| formula | symmetry | functional | result |
|---|---|---|---|
| Mn3Re3Cd2Ge4 | Cmmm | r2SCAN | avg. distance from Re to its 10 NNs 2.684 angstrom |
| Rh6CrReAs8 | Cm, #8 | PBEsol | avg. distance from Re to its 10 NNs 2.682 angstrom; avg. distance from Cr to its 10 NNs 2.659 angstrom |